Computed values

Task: estimate the RPBE at r²SCAN's lattice result for a C–K defect pair (C_{Si}–K_{i}) in α-quartz SiO2 (charge +1, C1 symmetry, local vibrational mode: the 2nd highest of 4, in a phonon gap) (remark: its lab check passed, but had no case like this; may depend on the cell's size and k-points).
Answer: mode frequency (harmonic) 928 cm-1

Task: estimate the r²SCAN with spin–orbit coupling result for delafossite CoPdO2 (#166) (r²SCAN geometry).
Answer: ρλ along the a axis at constant λ 15.5 ×10⁻¹⁶ Ω m², ρ₀λ product along c (constant mean free path approximation) 4520 ×10⁻¹⁶ Ω m² and ρλ (constant λ, from direction-averaged σ) 23.3 ×10⁻¹⁶ Ω m²

Task: estimate the r²SCAN+rVV10 result for NH3 adsorbed on a full inhibitor layer of aniline (bound by aniline → C6H6N* + ½ H2; 1.9 per nm²) on clean Ru(0001) (surface cell area 1.57 nm²) (remark: this method missed its lab check on layers' densities and losses).
Answer: molecular adsorption energy (negative if bound) -0.98 eV

Q: What does r2SCAN meta-GGA give for the Al-F pair (Al on Mo's site and F off-centre on a vacant Mo site) in Mo (Im-3m) (108-site supercell, 2.45 Å apart, on lattice sites 2.73 Å apart, sharing 1 host neighbour, F beside 4 Mo)?
A: The relaxation volume change ΔV_rel on pairing is 0.2 Å3, the greatest distance moved by a host atom is 0.10 Å, the q_Bader(Al) is 1.02 e, the minimum Al-Mo distance is 2.69 Å, the displacement of Al from the ideal lattice site is 0.09 Å and the q_Bader(F) is -0.81 e.

Q: What does r²SCAN+rVV10 give for the reaction N-H* + SiMe3(NMe2) → N-SiMe3* + HNMe2 (SiMe3(NMe2) = (dimethylamino)trimethylsilane) on amorphous Si3N4 with surface densities of 4.3 NH2 and 4.3 NH per nm² (surface cell area 1.16 nm²) (remark: one patch of a glass that a learned potential made; the slab has a lower form)?
A: The Bader net atomic charge of the reacting H at the saddle point is 0.51 e and the Bader net atomic charge of the reacting Si at the saddle point is 2.96 e.

Task: estimate the transition-state theory on r²SCAN+rVV10 result for GeCl4 adsorbed on a-Si2N2O with NH2, OH and NH surface densities of 1.7, 3.4 and 3.4 nm⁻² (in-plane cell area 1.18 nm², pressure of the gas 10 Pa) (remark: not checked against measurements; includes a surface proton's move; one patch of a glass that a learned potential made; the slab has a lower form).
Answer: log10 θ_eq of the intact molecule at 250 °C, neglecting reactions -7.5

Q: What does ωB97M-V//ωB97X-D3(BJ) give for the gas-phase ion-pair formation e⁻ + AsCl2(NHMe) → AsCl(NHMe)⁺ + Cl⁻ + e⁻ (remark: not checked against measurements)?
A: The thermochemical threshold at 0 K is 6.80 eV.

Q: What does DFT (PBEsol) give for the Σ41 (443)[1-10] symmetric tilt grain boundary in fcc Al (remark: not checked against measurements)?
A: The work of separation per unit area is 1.64 J/m2.